monoclinic Na5HfAs3 (P21/c, no. 14); r²SCAN with independent particles and HSE06's gap; maximum theoretical power conversion efficiency (PCE) of a solar absorber layer 100 nm thick 13.0 %